Task: estimate the DFT-HSE06 result for a Si dangling bond (backed by three Si, a centre of the Pb family) near the interface of SiO2 on Si0.75Ge0.25(110) strained to Si (0.7 Å into the Si0.75Ge0.25 from interface 2, total charge 0, reaction: Si-H + HF → Si-F + H2) (remark: one path at one site in one model; an end point may not be fully relaxed; the path dips below its start; not checked against measurements).
Answer: E(initial) w.r.t. isolated passivated site (q = 0) + gas-phase HF 0.67 eV

Q: What does RPBE give for a Ga dangling bond with two As and one O back-bond near the Al2O3/Ga-terminated GaAs(001) interface (0.8 Å into the GaAs from interface 1, the upper cation-terminated (001) face of GaAs against Al2O3, total charge 0, reaction: among the atoms of Ga-H + HF, a step that breaks Ga-H, Al-O, Al-O, O-Al and F-H and forms Ga-O, O-Al, O-Al, Al-F, Al-F, Al-O, Al-O and H-H) (remark: one path at one site in one model; the start is hardly a minimum; not checked against measurements)?
A: The E(initial) w.r.t. isolated passivated site (q = 0) + gas-phase HF is 1.43 eV.